Computed values

At the HSE06 level, an O vacancy with added N near the interface of amorphous Al2O3 on amorphous InGaZnO4 (5.1 Å into the amorphous Al2O3 from interface 2) (remark: one site in one model; one charge is only metastable; the defect moves or rebonds away from this site; a nearby site is lower; a lower state of another sort isn't counted; includes a wider rearrangement of the stack; an unsure charge correction; this method missed its lab check) shows a trap energy ET − EV for the +4/+3 transition, with respect to the a-InGaZnO4 valence band of 3.02 eV.

At the HSE06 level, the Zn_Al-Ge_Al associate in corundum (Al2O3) (charge +1, spin 1/2, about C1 symmetry, nucleus: Al with 6 O at 1.85 to 1.95 Å, 1.86 Å from the atom with the most spin) (remark: the isotropic part lacks core polarization) shows a ²⁷Al Fermi contact coupling A_iso of -10.8 MHz and a ²⁷Al anisotropic hyperfine constant b (A∥ = a + 2b) of -0.42 MHz.

At the TASK level, interstitial hydrogen near the interface between amorphous Al2O3 and the underlying amorphous SiO2 (4.7 Å inside a-SiO2 from interface 1, coordinated by 1 O (q = +1) or 1 Si (q = -1)) (remark: one site in one model; shallow levels aren't counted; includes a wider rearrangement of the stack) shows a stable charge state at the VBM of amorphous Al2O3 of 1 e and a charge state of lowest formation energy at the conduction band minimum of amorphous Al2O3 of -1 e.

At the transition-state theory on r2SCAN+rVV10 level, the reaction O-GeCl3* + H2O → O-GeCl2(OH)* + HCl (co-reactant's ligand exchange; following O-H* + GeCl4 → O-GeCl3* + HCl; the grafted Ge is bonded to one O of the surface) on SiO2(101) (α-cristobalite, 4.9 single silanols/nm²) (periodic cell with a 1.63 nm² cross section) (remark: this method missed its lab check on barriers) shows a log10 of the rate constant (s⁻¹) for reaction from the adsorbed state at 300 °C of 5.2 and a log10 of the rate constant (s⁻¹) for reaction from the adsorbed state at 400 °C of 6.0.

At the PBEsol ΔSCF on r2SCAN+rVV10 geometries level, a C atom (bonded to 3 H and C; one of 2 alike) of intact adsorbed iPrOH on adsorbate-free Al(111) (surface concentration Γ = 0.91 nm⁻²) (remark: its lab check passed, but had no case like this; the hole is probably overscreened in this small cell; a charge-transfer final state, so the main line may lie higher) shows a C 1s BE (vs. EF, one-point calibration to experiment) of 286.14 eV.

According to HSE06, the point defect K_i in wurtzite BeO (P63mc) (lowest-energy structure on the migration pathway) (remark: not checked against measurements) has a relaxation volume at charge +1, Fermi level at the top of the valence band of 25.6 Å^3 and a ΔV_rel (q = +1, EF = EC) of 33.6 Å^3.

At the DD-r2SCAN level, the W_Hf-S_O associate in monoclinic HfO2 (P21/c) (lowest-energy configuration for each charge state) (remark: not checked against measurements) shows a relaxation volume at charge +2, Fermi level at the top of the valence band of -3.1 Å^3, a ΔV_rel (q = +2, EF = EC) of -0.6 Å^3, a strain derivative of the defect formation energy, dE_f/dε, for biaxial tension in the (001) plane, q = +2, EF at the VBM of -151 meV/% and a linear coefficient of E_f(ε) for uniaxial stress in the [100] direction, ε > 0 in tension, charge state +2, εF at the VBM of 91 meV/%.

According to rev-vdW-DF2, SiH2I2* → SiH2I* + I* over Ni-terminated δ-phase Ni2Si(100) (setting b < a < c) carrying 22.9 Ni atoms nm⁻² (simulation cell of 1.05 nm² in the surface plane) (remark: not checked against measurements; it may split as it lands; an adsorbed state may be short-lived) has a ΔEr (each adsorbed species calculated separately) of -2.53 eV.

At the ωB97M-V//ωB97X-D3(BJ) level, the gas-phase dissociative electron attachment e⁻ + Cr(CO)4(CNMe) → Cr(CO)3(CNMe)⁻ + CO (CNMe: methyl isocyanide) (remark: not checked against measurements) shows a thermochemical threshold at 0 K of 0.43 eV.

At the r2SCAN+rVV10 level, the band of the antisymmetric Si-H stretch of SiH3 bonded to Ge (2 modes per cell) at the reacting site after the step SiH3CH3(g) → SiH3* + CH3* (at the two atoms of one dimer (bare Ge and bare Ge)) on otherwise H-covered Si(001)-2×1 (2.4 nm² cell) (remark: not checked against measurements; the product may have lower forms) shows an IIR per cell (E ⊥ surface) of 1.0 km/mol.

According to r2SCAN+rVV10, the reaction 1/2 F2(g) → F(surface) on iridium (100) surface, bare before adsorption, with 6.8 × 10¹⁴ F atoms/cm² adsorbed (lateral cell area of 1.18 nm²) (remark: this method missed its lab check) has a mean energy change of the reaction on going from zero to this coverage of -2.99 eV and a ΔEr averaged over the coverage interval starting at 3.4 nm⁻² and ending at this coverage of -2.91 eV.

According to rev-vdW-DF2, the reaction Al(CH3)2Cl* → Al(CH3)2* + Cl* on Al-terminated γ-TiAl(110) precovered with 7.3 Br per nm² (simulation cell of 1.37 nm² in the surface plane) (remark: this method missed its lab check on clean surfaces' barriers; the layer has a lower arrangement that the search missed; the surface itself rearranges; may include a further rebuilding of the surface; it binds differently on the clean surface) has a ΔETS relative to the clean surface (gas-phase reference for both) of 0.45 eV.

At the r2SCAN level, an O atom (bonded to 1 In and 2 Ga; to 1 In, 2 Ga and 1 Zn without the defect; 2.57 Å from the defect) at an O vacancy (charge 0; the missing O was bonded to 2 Ga and 2 Zn; nearest metals Zn at 1.5 Å, Ga at 1.5 Å, Zn at 2.3 Å, Ga at 2.3 Å and Ga at 3.5 Å) in amorphous In-Ga-Zn oxide (In:Ga:Zn = 1:3:2) (remark: not checked against measurements; a learned potential made the glass; with the core hole its sign may differ) shows an O 1s XPS binding energy shift (initial-state approximation) referenced to the mean of all O sites in the defect-free film of -0.32 eV and an O 1s binding energy shift in the initial-state approximation, relative to the same atom without the defect of 0.08 eV.

At the harmonic transition-state theory on RPBE//rev-vdW-DF2 level, chlorine loss from adsorbed SiCl3CH2CHCH2 (SiCl3CH2CHCH2* → SiCl2CH2CHCH2* + Cl*) on the Ni/Si-terminated NiSi(010) slab with bulk axes b < a < c (remark: the saddle is mainly another motion than the bond's breaking) shows a log10(kf/s⁻¹) at 200 °C of 4.1, a log10(kf/s⁻¹) at 300 °C of 5.5, a log10(kf/s⁻¹) at 400 °C of 6.5, a log10(k_rev/s⁻¹) at 300 °C, per site at unit coverages of -0.8 and a log10 of the reaction probability per gas-surface collision at 300 °C of -8.2.

At the r2SCAN-D4/SMD//B3LYP-D4 level, the reaction of F⁻ with the Si(SiH3)3–Br cluster model of halogen-etched Si that breaks the Si–Br bond in water (1 further explicit water, etchant at 1 mol/L, associative path) (remark: this method missed its lab check; with so few waters the separated reactants lie too high, so the etchant seems too reactive) shows a Gibbs energy change ΔG for forming the prereaction complex from the separated reactants at 25 °C of 21.7 kJ/mol, a ΔG of the adduct intermediate with respect to the separate reactants at 25 °C of -71.7 kJ/mol and a G_rel of the product complex (25 °C, reference: infinitely separated reactants) of -76.9 kJ/mol.

At the RPBE on rescaled rev-vdW-DF2 geometries level, atomic S on the Si-terminated MnP-type RhSi(011) surface (lattice setting b < a < c, 1.3 × 10¹⁴ S atoms/cm², preferred site) (remark: the same calculation in rev-vdW-DF2 missed its lab check on pure metals) shows a S adsorption energy E_ads referenced to gas-phase H2S minus H2 (negative values are exothermic) of -0.51 eV.

At the DLPNO-CCSD(T)/CBS//B3LYP-D4 plus ωB97M-V/SMD solvation level, Si-H bond oxidation by HO2⁻ in water (Si cluster model SiH(SiH3)(OH)-H) (explicit solvation by 3 extra waters, 1 molar etchant, oxidation in more than one elementary step) (remark: this method missed its lab check) shows a Gibbs energy change ΔG for forming the prereaction complex from the separated reactants at 25 °C of -9.1 kJ/mol, a Gibbs energy of activation Δ‡G for TS1 measured from the isolated reactants (formation of the Si-O bond, 25 °C) of 20.0 kJ/mol, a ΔG of the adduct intermediate with respect to the separate reactants at 25 °C of -2.8 kJ/mol, a ΔG(TS2) vs. separated reactants (O–H formation, Si–H and O–O scission, H transfer, 25 °C) of 39.6 kJ/mol and a G_rel of the product complex (25 °C, reference: infinitely separated reactants) of -450.3 kJ/mol.

At the harmonic transition-state theory on optB88-vdW//rev-vdW-DF2 level, Si2H6* → SiH3SiH2* + H* on F-precovered, Si-terminated TaSi2(10-12) (15.7 F/nm²) (simulation cell of 1.53 nm² in the surface plane) (remark: the same calculation in rev-vdW-DF2 missed its lab check on clean surfaces' barriers; the layer has a lower arrangement that the search missed; the surface itself rearranges; counts from the reactant's rearranged layer; the search may have missed a lower arrangement of the layer; may include a further rebuilding of the surface) shows a log10 of the reactive uptake coefficient at 300 °C, excluding site blocking by the layer of -6.3.

According to harmonic transition-state theory on r2SCAN+rVV10//rev-vdW-DF2, the reaction CH3CHNCH3* → CH3CNCH3* + H* on Al/Cu-terminated θ-CuAl2(101) (remark: the same calculation in rev-vdW-DF2 missed its lab check on barriers) has a log10(kf/s⁻¹) at 200 °C of 5.4, a log10(kf/s⁻¹) at 300 °C of 6.8, a log10(kf/s⁻¹) at 400 °C of 7.9, a log10(k_rev/s⁻¹) at 300 °C, per site at unit coverages of 4.8 and a log10 of the reaction probability per gas-surface collision at 300 °C of 0.0.

At the HSE06 level, the H_i-B_In associate in zinc blende InP (F-43m) (charge 0, spin 1/2, about C3v symmetry, nucleus: P with 1 H at 1.94 Å and 3 In at 2.54 Å, with the most spin) (remark: this charge is never the stable one) shows a spin density integrated over the atom's Voronoi cell of 0.536 electrons, a local s-channel spin population (PAW-sphere projection) of 0.027 electrons, a l = 1 component of the spin population in the atom's PAW sphere of 0.310 electrons and an integrated d spin density inside the atomic PAW sphere of -0.001 electrons.

At the RPBE level, a regular Hf-O bond near the interface of amorphous HfO2 on amorphous SiO2 (model 2) (0.9 Å into the amorphous HfO2 from interface 1, total charge 0, reaction: among the atoms of Hf-O + H2, a step that breaks Hf-O and H-H and forms Hf-O, Hf-H, Hf-O and O-H) (remark: one path at one site in one model; a more direct path may be much lower; may include a change elsewhere in the stack; not checked against measurements) shows a forward reaction barrier of 0.71 eV.

At the HSE06 level, an O vacancy holding one H in amorphous In-Sb oxide (In:Sb = 5:1) (remark: a learned potential made the glass; not checked against measurements; leaves out levels buried in the valence band; some of its traps are shallow in r2SCAN, and may ionise in a larger cell) shows a site-to-site standard deviation of the filled Kohn-Sham defect level, q = -1 of 0.27 eV.

At the r2SCAN with semicore states level, an O atom (bonded to 2 Ga and 1 Zn at 1.83 to 1.95 Å) in amorphous gallium-zinc oxide (2:1 Ga:Zn) (quenched structure 4, no defects) (remark: such values missed their lab check; a learned potential made the glass) shows a C_Q (e²qQ/h) of ¹⁷O of 6.12 MHz.

According to rev-vdW-DF2, the activated complex for chlorine diffusion into the (110) face of CoSi2 terminated by cobalt and silicon (θ_Cl = 1.2 atoms/nm², between the lowest energy minima in the depth ranges 0–2.15 Å and 2.15–4.3 Å) (remark: the saddle leads to a state with a displaced host atom) has a wavenumber ν̃ of the lower of two localised Cl modes across the path in a static lattice of 239 cm-1 and a Cl local vibrational mode (LVM) frequency, higher of two normal to the migration path, host frozen of 329 cm-1.

According to transition-state theory with Eckart tunneling on ωB97M-V//ωB97X-D3(BJ), the gas-phase protolysis MoHCp(CO)3 + HI → MoHI(CO)3 + CpH (remark: this method missed its lab check on rates) has a log10 k_HPL at 100 °C (k in cm³/molecule/s) of -32.9, a log10 k_HPL at 200 °C (k in cm³/molecule/s) of -28.8, a log10 k_HPL at 300 °C (k in cm³/molecule/s) of -26.1 and a log10 k_HPL at 400 °C (k in cm³/molecule/s) of -24.2.

At the PBEsol on r2SCAN geometries level, vacancy-assisted Co migration in tetragonal Mo1 Si2 (I4/mmm) (substitutional on the Si site, paired with V_Si) (remark: not checked against measurements; a lower resting form in this method isn't counted; an upper bound; activation energies built on it missed their lab check) shows an Em in the (001) plane of 0.54 eV and an upper limit on the migration energy for diffusion in all three dimensions of 2.12 eV.

At the r2SCAN+rVV10 level, a freestanding (-111)-oriented monoclinic Hf0.5Zr0.5O2 (P21/c) thin film with a thickness of 6 cation layers (Hf and Zr in alternate planes, bare, doped with 1 Ti for Hf per 44 Å² cell, dopants in the second cation layer) (remark: not checked against measurements) shows a mean doping-induced bond-vector change in cation layer 1 from the dopant-side face of 0.06 Å, a mean doping-induced bond-vector change in cation layer 2 from the dopant-side face of 0.09 Å, a mean doping-induced bond-vector change in cation layer 3 from the dopant-side face of 0.03 Å, a mean doping-induced bond-vector change in cation layer 4 from the dopant-side face of 0.01 Å, a mean doping-induced bond-vector change in cation layer 5 from the dopant-side face of 0.01 Å and a mean doping-induced bond-vector change in cation layer 6 from the dopant-side face of 0.01 Å.

At the r2SCAN on HSE06 geometries level, the point defect Pb_Ga in hexagonal GaN (charge 0, spin 1/2, about C3v symmetry, nucleus: N with 3 Ga at 1.92 to 1.93 Å and 1 Pb at 2.23 Å, 3.66 Å from the atom with the most spin, mean of 3 alike) (remark: in a test radical the isotropic part was over 25% off the all-electron value) shows a ¹⁴N isotropic hyperfine coupling constant of 53.6 MHz and an axial part b of the ¹⁴N hyperfine interaction (A∥ = a_iso + 2b) of 8.44 MHz.

According to LAK on r2SCAN geometries, an O atom (bonded to 4 In; 3.95 Å from the defect) at interstitial H (charge +1; as a hydroxyl; nearest metals Ga at 2.3 Å, In at 2.6 Å, In at 2.8 Å, Ga at 3.1 Å and In at 3.2 Å) in amorphous In-Ga-Zn oxide (In:Ga:Zn = 2:1:1) (remark: such values missed their lab check; a learned potential made the glass; includes a lasting rearrangement of the glass) has a C_Q (e²qQ/h) of ¹⁷O of -1.30 MHz.

According to r2SCAN+rVV10, a top Hf atom (originally bonded to 6 F; already out on the surface, 6.3 Å from its lattice site) carrying 1 Br (the surface has 1 F fewer) on m-HfO2(-111) fluorinated to 18.3 F per nm² (restructured surface, 1.31 nm² supercell) (remark: the surface has many rebuilt forms, and lower ones may exist; the surface is metastable, as it has a lower form) has a Hf Bader charge of 2.74 e, a displacement of the Hf atom away from the surface of -0.01 Å, a d_min(Hf–surface) of 2.19 Å and a number of remaining Hf–surface bonds of 3.

At the DD-PBE0 level, substitutional hydrogen on an oxygen site, H_O, in amorphous indium tin zinc oxide (In:Sn:Zn = 1:1:1) (site average, EF at the conduction-band edge, referenced to ½O2 and ½H2) (remark: a learned potential made the glass; not checked against measurements) shows a formation energy at charge +1 of 3.25 eV.

According to LC-ωPBE-D3(BJ)/SMD//B3LYP-D4, the aqueous cleavage of the Si-N bond of SiF3-N(SiH3)2 (a cluster model of silicon nitride) by water (4 further explicit waters, in pure water, associative path) (remark: this method missed its lab check; the change with temperature is unreliable; ωB97M-V's Si-N barriers are far below those from measured etch rates) has a log10(k_Eyring/s⁻¹) per bond at 80 °C in pure water of 6.4 and a log10(k_Eyring/s⁻¹) per bond at 160 °C in pure water of 6.0.